First-principles data

Q: What does GGA-PBE give for rhombohedral Mg2Cu3O5 (magnesium copper oxide) [R3m]?
A: The density is 4.471 g/cm³, the mean distance to the nearest neighbour is 1.965 Å, the lattice constant a is 3.236 Å, the lattice constant c is 39.23 Å and the mean distance from the Cu site to its 4 nearest neighbours is 1.972 Å.

Q: What does GGA-PBEsol give for A15 Nb3Pt (+2% [110] uniaxial strain)?
A: The density is 11.60 g/cm³, the mean distance to the nearest neighbour is 2.639 Å, the shortest distance from Nb to its first shell of neighbours is 2.556 Å, the longest distance from Nb to its first shell of neighbours is 3.191 Å and the mean transverse strain is -0.667 %.
As measured, unstrained Nb3Pt (Pm-3n) has a density of 11.5 g/cm³.

Q: What does r²SCAN+D3(BJ) give for rhombohedral WSTe [R3m]?
A: The density is 8.902 g/cm³, the mean distance to the nearest neighbour is 2.521 Å, the lattice constant a is 3.346 Å, the lattice constant c is 19.83 Å and the mean distance from the W site to its 3 nearest neighbours is 2.428 Å.

Task: estimate the GGA-PBEsol result for Ta3Si4C5Ge2 [Cm].
Answer: density 8.311 g/cm³, mean distance to the nearest neighbour 1.974 Å, lattice constant a 12.32 Å, lattice constant b 3.093 Å, lattice constant c 9.049 Å and β of the conventional cell 94.24 °

Task: estimate the GGA-PBEsol result for orthorhombic CoTiNiAl intermetallic [Pmmm].
Answer: density 6.576 g/cm³, mean distance to the nearest neighbour 2.481 Å, lattice constant a 2.830 Å, lattice constant b 4.076 Å, lattice constant c 4.214 Å and mean distance from the Ti site to its 12 nearest neighbours 2.633 Å

Task: estimate the GGA-PBEsol result for ScInTiSiO7 [P1].
Answer: density 4.182 g/cm³, mean distance to the nearest neighbour 1.784 Å, lattice constant a 4.972 Å, lattice constant b 5.446 Å, lattice constant c 5.451 Å and mean distance from the Ti site to its 4 nearest neighbours 1.825 Å

Task: estimate the PBE+D3(BJ) result for Al4Se3S [P3m1].
Answer: density 3.301 g/cm³, mean distance to the nearest neighbour 2.418 Å, lattice constant a 3.685 Å and mean distance from the Al site to its 4 nearest neighbours 2.454 Å

Task: estimate the GGA-PBE result for TiAlB4 [Pmmm].
Answer: density 3.856 g/cm³, mean distance to the nearest neighbour 1.949 Å, lattice constant a 3.024 Å, lattice constant b 3.224 Å, lattice constant c 5.215 Å and mean distance from the Ti site to its 12 nearest neighbours 2.375 Å

Task: estimate the GGA-PBE result for monoclinic ordered AlP0.875Sb0.125 [Cm].
Answer: density 2.631 g/cm³, mean distance to the nearest neighbour 2.395 Å, lattice constant a 25.93 Å, lattice constant b 3.955 Å, lattice constant c 6.848 Å and β of the conventional cell 95.01 °

Q: What does GGA-PBE give for tetragonal NiCoSi2 (nickel cobalt silicide) [P4/mmm]?
A: The density is 6.551 g/cm³, the mean distance to the nearest neighbour is 2.419 Å, the lattice constant a is 2.802 Å, the lattice constant c is 5.611 Å and the mean distance from the Ni site to its 14 nearest neighbours is 2.599 Å.

Task: estimate the GGA-PBE result for orthorhombic Ta2NbC3 (tantalum niobium carbide) [Pmc21].
Answer: density 11.20 g/cm³, mean distance to the nearest neighbour 2.160 Å, lattice constant a 3.031 Å, lattice constant b 9.298 Å, lattice constant c 5.164 Å and mean distance from the C site to its 5 nearest neighbours 2.206 Å

Task: estimate the PBE+D3(BJ) result for trigonal WReSSe3 [P3m1].
Answer: density 9.319 g/cm³, mean distance to the nearest neighbour 2.481 Å, lattice constant a 3.247 Å, lattice constant c 12.47 Å and mean distance from the W site to its 6 nearest neighbours 2.530 Å